Computed values

At the r²SCAN level, the (21-31) facet of LaCo3Pt2 (No. 191) shows a work function of 3.8 eV. At the r2SCAN+rVV10 level, the (10-17) facet of Pb2BiTe4 (No. 166) shows a work function of 4.2 eV. According to PBEsol, the (1 0 1) facet of TiReB3 (No. 63) has a work function of 4.6 eV. At the r²SCAN level, the (211) surface of ScZrRu2 (Fm-3m) shows a work function of 3.6 eV. According to RPBE, the (0 2 1) facet of epsilon-Ag3Sn (No. 59) has a work function of 4.2 eV. At the r²SCAN level, the (0 0 1) facet of YNiSn3 (No. 139) (no spin) shows a work function of 5.0 eV. According to r2SCAN+rVV10, the (10-11) facet of Na2Cd (No. 194) has a work function of 2.8 eV. At the r²SCAN level, the (105) surface of Li2TaO3 (Immm) shows a work function of 1.7 eV. According to r²SCAN, the (1 1 4) facet of Fe7Al (No. 139) has a work function of 4.8 eV. At the r²SCAN level, the (101) surface of Zr2Sn (Pnma) shows a work function of 4.0 eV. At the r2SCAN+D4 level, the (001) surface of Hf3TeS (P4/nmm) shows a work function of 4.0 eV. According to r²SCAN, the (1 1 0) facet of Mn2CoSn3 (No. 65) has a work function of 4.3 eV.